Simulation summary

| formula | space group | method | density of electronic states g(E) within roughly 0.4 eV on either side of the Fermi level [states/eV per atom] |
|---|---|---|---|
| NZr | No. 194 | DFT (r2SCAN) | 0.256 |